Calculated properties

Formula & Case & Functional & Remark & Result \\
\hline
(In2O3)0.69(Ga2O3)0.21(Al2O3)0.1 glass & - & r²SCAN+rVV10 & a learned potential made the glass & ε_∞ 4.13; static dielectric constant 15.2 \\
In2O3–SnO2–ZnO glass (23.5 mol% In2O3, 43.2 mol% SnO2, 33.3 mol% ZnO) & - & r²SCAN+rVV10 & a learned potential made the glass & mass density (ρ) 6.53 g/cc \\
(Ta2O5)0.403(TiO2)0.387(La2O3)0.121(Nb2O5)0.089 glass & - & r²SCAN+rVV10 & a learned potential made the glass & ε_∞ 4.52; static dielectric constant 24.1 \\
amorphous Ge45Ga17Se26Te12 & - & r²SCAN+rVV10 & a learned potential made the glass & phonon heat capacity C_v(500 K) in the harmonic approximation 0.304 J/g·K; phonon heat capacity C_v(600 K) in the harmonic approximation 0.306 J/g·K \\
(ZrO2)0.802(La2O3)0.15(Ta2O5)0.048 glass & - & r²SCAN+rVV10 & a learned potential made the glass; this method failed its lab check; its conductivities tend to be low & κ_AF at 600 K 1.03 W/(m K) \\
(MgO)0.473(Al2O3)0.212(SiO2)0.315 glass & - & r²SCAN+rVV10 & a learned potential made the glass & average Al Born effective charge Z* 2.67 e; average Mg Born effective charge Z* 2.03 e; average O Born effective charge Z* -1.75 e; average Si Born effective charge Z* 3.05 e \\
amorphous Hf55Ta38Si7 oxide & - & r²SCAN with HSE06's shift & a learned potential made the glass & calculated optical gap E_opt from Tauc extrapolation 4.954 eV; index of refraction (n) for 633 nm light 2.055 \\
amorphous Bi50La50 oxide & - & r²SCAN+rVV10 & a learned potential made the glass; this method failed its lab check; its conductivities tend to be low & κ_AF at 600 K 0.603 W/(m K) \\
non-crystalline SnO₂-In₂O₃-Al₂O₃-Ga₂O₃ (molar ratio 45:21.7:19.4:14) & - & r²SCAN+rVV10 & a learned potential made the glass & Cahill-Pohl lower limit to the thermal conductivity at room temperature 0.99 W/(m K); high-temperature limit of the Cahill-Pohl minimum thermal conductivity 1.1 W/(m K); longitudinal elastic wave speed 5.33 km s⁻¹; shear sound velocity 2.72 km s⁻¹ \\
O60La20Al20 glass & F dopant on an O site & HSE06 & this method missed its lab check; a learned potential made the glass; only 3 of 6 sites gave a value & site-to-site standard deviation of the vertical transition level (-1 → 0) relative to the valence band maximum 0.41 eV \\
Co77B5P18 glass (at.%) & - & r2SCAN & a learned potential made the glass; this method failed its lab check & phonon thermal conductivity at room temperature 0.85 W/(m K) \\
O66.67Hf16.67Si16.67 glass & Re dopant on a Hf site & HSE06 & this method missed its lab check; a learned potential made the glass & site-to-site standard deviation of the vertical transition level (-1 → 0) relative to the valence band maximum 0.59 eV \\
Si0.75Zr0.18Al0.07O0.786N0.786 glass & - & r²SCAN+rVV10 & a learned potential made the glass & mass density (ρ) 3.411 g/cc; Young's modulus E 159.839 GPa; ⟨CN_cation⟩ 4.359; average bond length 1.823 angstrom; energy of formation ΔE_f -2.074 eV per atom \\
O60La40 glass & Sc dopant on a La site, mean value for the sites sampled & HSE06 & this method failed its lab check; a learned potential made the glass; the carrier often lies away from the defect & (0/-) CTL above the VBM 4.06 eV; (0/-) CTL below the CBM 0.70 eV \\
(HfO2)0.78(MgO)0.22 glass & - & r²SCAN+rVV10 & a learned potential made the glass; this method failed its lab check; its conductivities tend to be low & κ_AF at 100 K 0.407 W/(m K); κ_AF at 150 K 0.572 W/(m K); κ_AF at 200 K 0.698 W/(m K); κ_AF at 250 K 0.790 W/(m K); κ_AF at 400 K 0.938 W/(m K); κ_AF at 500 K 0.983 W/(m K) \\
(SiO2)0.513(Al2O3)0.194(SrO)0.238(Y2O3)0.056 glass & - & a learned potential & - & mass density (ρ) 3.168 g/cc; number density n 70.866 atoms/nm³; ⟨CN_cation⟩ 4.857 \\